{"formula": "clean (0001) surface of ruthenium", "case": "C atom (bonded to 2 H, N and C; C-N 1.45 Å, C-C 1.53 Å) of intact adsorbed Zr(NEtMe)4, surface concentration Γ = 0.63 nm⁻²", "xc": "PBEsol ΔSCF on r2SCAN+rVV10 geometries", "remark": "not checked against measurements; the hole is probably overscreened in this small cell; a charge-transfer final state, so the main line may lie higher", "core-level C 1s binding-energy shift (relative to C bonded to 2 H, N and C in gaseous Zr(NEtMe)4, after adding the adsorbate-free surface's work function) [eV]": 0.40}
{"formula": "indium gallium oxide (amorphous, 1 In per 5 Ga)", "case": "O atom (bonded to 1 In and 2 Ga; 3.66 Å from the defect) at an O vacancy (charge 0; the missing O was bonded to 1 In and 2 Ga; nearest metals Ga at 1.5 Å, Ga at 1.7 Å, In at 2.2 Å, Ga at 3.5 Å and Ga at 3.6 Å)", "xc": "DFT-r2SCAN", "remark": "not checked against measurements; a learned potential made the glass; with the core hole its sign may differ", "initial-state oxygen 1s core-electron binding energy minus its mean value in the film without defects [eV]": -0.26, "initial-state O 1s core-level binding energy shift relative to the same atom in the defect-free structure [eV]": 0.00}